Simulation summary

CaAlAtO$_6$ (P$\bar{3}$1c, trigonal) | DFT (r2SCAN) | in-plane (ab) electron effective mass 0.59 m_e | electron effective mass along the c axis 1.6 m_e
HoRh$_2$Ge$_2$ (I4/mmm, tetragonal) | DFT (r2SCAN) | shear modulus G 70.7 GPa | Young's modulus of elasticity 183 GPa | Poisson's ratio ν 0.30 | ρ 9.95 g/cc | incompressibility K 149 GPa | elastic anisotropy (universal index) 0.20
Tm$_2$GeAt$_2$ (P$\bar{3}$m1, trigonal) | r2SCAN+rVV10 | enthalpy of formation -1.24 eV per atom
KNaNbOF$_5$ (P4/nmm, tetragonal) | DFT (r2SCAN) | in-plane (ab) electron effective mass 11 m_e
CrNi$_8$Ir$_2$ (C2/m, monoclinic) | DFT (r2SCAN) | cell volume per atom 11.5 Å^3/atom
Sc$_3$HfNi$_8$ (R3m, rhombohedral) | DFT (r2SCAN) | density of states at the Fermi level with spin-orbit coupling 0.78 per eV per atom | cohesive energy E$_c$ including the spin-orbit interaction 5.03 eV per atom
TlNpTaO$_6$ (Imma, orthorhombic) | DFT (r2SCAN) | E_above_hull 47 meV per atom | cohesive energy per atom 6.18 eV per atom | ρ 7.72 g/cc | formation energy E$_f$ calculated with spin–orbit coupling (SOC) -2.694 eV per atom
Cu$_2$TiTe$_3$ (C2/m, monoclinic) | DFT (r2SCAN) | L* (CIELAB colour) 71 | redness (a*) 0.00 | CIELAB b* 1 | C*$_{ab}$ 1
Cs$_5$RbAu$_2$O (I4mm, tetragonal) | DFT (r2SCAN) | enthalpy of formation -0.50 eV per atom
CaRuO$_4$ (P$\bar{1}$, triclinic) | DFT (r2SCAN) | number of electrons in occupied 4d states per Ru atom 5.4 | occupied Ru 4d band center relative to the valence band maximum -5.50 eV | number of electrons in occupied 2p states per O atom 4.8 | occupied O 2p band center relative to the valence band maximum -3.67 eV
VPd2Pt8 (C2/m) | DFT (r2SCAN) | average atomic basin volume of vanadium from Bader analysis 8.7 Å^3 | average atomic basin volume of palladium from Bader analysis 14.0 Å^3 | average atomic basin volume of platinum from Bader analysis 16.0 Å^3
NbV$_2$W (Fm$\bar{3}$m, cubic) | DFT (r2SCAN) | enthalpy of formation -0.01 eV per atom